First-principles data

GFN1-xTB (tight binding) gives trigonal Ga5AlP6 (P3m1, trigonal) (+4.5% shear strain between [0001] and [1-100]) a strain energy Es of 4.575 meV atom⁻¹ and a tangential stress of 1.454 GPa. r²SCAN gives InAlSb2 (P-4m2) (-2.25% biaxial strain in the (001) plane) a strain energy Es of 7.970 meV atom⁻¹ and a half-trace of the in-plane stress tensor (compression negative) of -1.808 GPa. PBE+D3(BJ) gives HfPtSe4 (P2/m) (+1.5% biaxial strain in the (100) plane) a strain energy Es of 3.379 meV atom⁻¹ and a half-trace of the in-plane stress tensor (compression negative) of 1.659 GPa. PET-OMAD-S (machine-learned potential) gives LiNbO3-type lithium metatantalate (+2.4% biaxial strain in the (11-20) plane) a strain energy Es of 10.29 meV atom⁻¹ and a half-trace of the in-plane stress tensor (compression negative) of 6.232 GPa. MACE-MPA-0 (machine-learned potential) predicts that monoclinic molybdenum diphosphide (C2/m, monoclinic) (+2.25% shear strain between [010] and [001]) has a strain energy Es of 2.289 meV atom⁻¹ and a tangential stress of 2.202 GPa. rev-vdW-DF2 predicts that monoclinic ordered SnTe1.5S0.5 (Cm, monoclinic) (+3% biaxial strain in the (010) plane) (remark: doubtful) has a strain energy Es of 6.300 meV atom⁻¹. PBEsol gives tetragonal PtGe3Se3Te (P4/mmm, tetragonal) (+1% uniaxial strain along [110]) a strain energy Es of 0.411 meV atom⁻¹ and a σ_uniaxial (tensile > 0) of 0.694 GPa. PBEsol gives InAlP2 (P3m1) (-1% biaxial strain in the (11-20) plane) a strain energy Es of 2.106 meV atom⁻¹ and a half-trace of the in-plane stress tensor (compression negative) of -1.460 GPa.